With HSE06, we obtain for ordered In₀.₇₅Ga₀.₂₅Sb₀.₂₅As₀.₇₅ in R3m, No. 160 a conduction-band effective mass of 0.02 m_e.